Simulation summary

Task: estimate the r2SCAN+rVV10 result for polar orthorhombic (Pca21) ZrO2 with Pb on 3.12% of the cation sites and compensating vacancies on 1.56% of the O sites (stress-free, one quasi-random Zr31PbO63 cell).
Answer: mean Bader charge of Pb 1.36 e, mean Bader charge of Zr 2.69 e and mean Bader charge of O -1.34 e

Q: What does r2SCAN+rVV10 give for ZrO2 with the monoclinic P21/c structure, Pb acceptors on 9.38% of the cation sublattice, O-site vacancies (4.69%) providing charge compensation (zero stress, one Zr29Pb3O61 special quasirandom structure (SQS))?
A: The mean Bader charge of Pb is 1.36 e, the mean Bader charge of Zr is 2.67 e and the mean Bader charge of O is -1.33 e.